The (001) surface of W(PO4)F [C2/c] (ending in PF over O, from the bulk band edges) was studied in r²SCAN+U, where its IP equals 6.48 eV.